According to r²SCAN+rVV10 with HSE06 band edges, a B interstitial (B$_{i}$) in magnesium cadmium telluride Mg$_3$CdTe$_4$ (space group P$\bar{4}$3m) (chemically ordered alloy) (remark: a lower state may be missing; spin-orbit coupling matters here, and is left out; an unsure finite-size correction; the host's gap may be too narrow) has an ε(3+/+) − E$_v$ of 0.82 eV and an E$_c$ − ε(3+/+) of 1.93 eV.
At the DFT-HSE06 level, an Au interstitial (Au$_{i}$) in C-type lanthanum sesquioxide (remark: a lower state may be missing; spin-orbit coupling matters here, and is left out; the carriers may be the host's own; less sure for a partly filled d or f shell; r2SCAN misplaces the host's 4f levels; the host's gap may be too narrow; the guest may have taken a host atom's site; this method missed its lab check) shows an ε(+/-) − E$_v$ of 3.12 eV and an E$_c$ − ε(+/-) of 1.82 eV.
According to HISS, Sc on the Zr site (Sc$_{Zr}$) in monoclinic zirconium(IV) oxide (total magnetization (μB): 2 for q = +1, 1 for q = 0, metastable minimum for q = 0) (remark: the same atoms are lower as another defect; the host itself traps this carrier about as well; this method missed its lab check) has an ε(+/0) − E$_v$ of 0.96 eV and an E$_c$ − ε(+/0) of 5.18 eV.
According to r²SCAN with HSE06 band edges, F on the P site (F$_{P}$) in gallium aluminum phosphide Ga$_3$AlP$_4$ (space group P$\bar{4}$3m) (chemically ordered alloy) (remark: a charge may not be stable) has an ε(0/2-) − E$_v$ of 2.10 eV and an E$_c$ − ε(0/2-) of 0.18 eV.
According to DFT-HSE06, the S–vacancy complex (S$_{As}$–Vac$_{Ga}$) in ZB gallium monoarsenide (spin magnetic moments of 2 and 1 μB in charge states 0 and -1, respectively) (remark: the spin is unsure) has an ε(0/-) − E$_v$ of 0.20 eV and an E$_c$ − ε(0/-) of 1.15 eV.
At the DFT-HSE06 level, Mg on In's site next to Zn on In's site in bixbyite In2O3 (space group Ia-3) (in its lowest form at each charge) (remark: the pair may not be bound; its two charges lie on unlike sites or axes; not checked against measurements) shows an ε(0/2-) − E$_v$ of 1.72 eV, a dε(0/-2)/dP, referenced to the VBM of 4 meV/GPa and a pressure coefficient of the depth of the (0/-2) charge transition level below the conduction band edge of 33 meV/GPa.
At the DD-RSH-CAM level, a Si interstitial (Si$_{i}$) in α-tin(II) oxide (remark: an unsure finite-size correction; a lower state may be missing; a less sure level; a charge may not be stable; the host's gap may be too wide; this method missed its lab check) shows an ε(2+/+) − E$_v$ of 0.45 eV, an E$_c$ − ε(2+/+) of 0.11 eV, an ε(+/0) − E$_v$ of 0.45 eV and an E$_c$ − ε(+/0) of 0.11 eV.
At the PBEsol on r²SCAN geometries level, an extra Ga atom in amorphous SiOₓ with x = 1.75 (averaged over the lowest-energy site in each cell) (remark: not checked against measurements; the glass is a bond-switching model; a charge between them is left out, as it didn't stay on the guest; inside a band) shows an ε(3+/+) − E$_v$ of -0.24 eV.
At the PBEsol on r²SCAN geometries level, silver interstitial in hydrogenated SiCN glass, 21 at.% hydrogen (averaged over the lowest-energy site in each cell) (remark: not checked against measurements; the glass is a bond-switching model; the guest binds to a flaw of the glass in some cells) shows an ε(+/-) − E$_v$ of 1.24 eV.
At the DFT-r2SCAN level, the Be–vacancy complex (Be$_{Al}$–Vac$_{N}$) in wurtzite aluminium nitride (space group P6$_3$mc) (most stable configuration of each charge state) (remark: not checked against measurements) shows an ε(2+/+) − E$_v$ of 0.94 eV, a dε(+2/+1)/dP, referenced to the VBM of -28 meV/GPa and a pressure coefficient of the depth of the (+2/+1) charge transition level below the conduction band edge of 70 meV/GPa.
At the DD-r²SCAN level, the Ca–H complex (Ca$_{Hf}$–H$_{i}$) in monoclinic hafnium(IV) oxide (space group P2$_1$/c) (most stable configuration of each charge state) (remark: the pair may not be bound; not checked against measurements) shows an ε(-/3-) − E$_v$ of 5.07 eV, a dε(-1/-3)/dP, referenced to the VBM of 18 meV/GPa and a pressure coefficient of the depth of the (-1/-3) charge transition level below the conduction band edge of -10 meV/GPa.
According to DFT-r2SCAN, interstitial H next to interstitial H in beta-Si3N4 (space group P63/m) (net spin 0 μB at charge +2 and 1 μB at charge +1) (remark: one charge is never the lowest (negative U); the pair isn't bound at some charges; this method missed its lab check) has an ε(2+/+) − E$_v$ of 3.12 eV and an E$_c$ − ε(2+/+) of 1.87 eV.
At the DFT-HSE06 level, vacancy–substitutional complex V_Se–Ni_W in a freestanding 2H-WSe$_2$ sheet (remark: such values missed their lab check) shows an ε(+/0) − E$_v$ of 0.27 eV, an E$_c$ − ε(+/0) of 1.81 eV, a vacuum-referenced (+1/0) charge transition level of -5.21 eV, an ε(0/-) − E$_v$ of 1.32 eV, an E$_c$ − ε(0/-) of 0.76 eV and a vacuum-referenced (0/-1) charge transition level of -4.16 eV.
According to DFT-HSE06, a Pd interstitial (Pd$_{i}$) in bixbyite scandium sesquioxide (remark: a lower state may be missing; less sure for a partly filled d or f shell; a charge may not be stable; the host's gap may be too narrow; this method missed its lab check) has an ε(4+/3+) − E$_v$ of 1.07 eV, an E$_c$ − ε(4+/3+) of 4.64 eV, an ε(3+/2+) − E$_v$ of 1.30 eV and an E$_c$ − ε(3+/2+) of 4.42 eV.
At the DD-r²SCAN level, Al on the Ge site (Al$_{Ge}$) in alpha-quartz germanium(IV) oxide (total magnetization (μB): 2 for q = +1, 1 for q = 0, metastable minimum for q = 0) shows an ε(+/0) − E$_v$ of 1.87 eV and an E$_c$ − ε(+/0) of 5.95 eV.
According to DD-RSH-CAM, Zn on the Ge site (Zn$_{Ge}$) in Ge$_4$Se$_3$S (space group P$\bar{1}$) (ordered alloy, Wyckoff 2i, site coordination 1 S + 2 Se, d$_{avg}$ = 2.53 Å) (remark: a charge may not be stable) has an ε(0/2-) − E$_v$ of 1.24 eV and an E$_c$ − ε(0/2-) of 0.17 eV.